Calculated properties

1. Al2SbAs (space group P-4m2), Zn on Al's site, an ordered alloy: r2SCAN+rVV10 zinc Bader net charge at a total defect charge of 0 0.47 e, zinc Bader net charge at a total defect charge of -1 0.47 e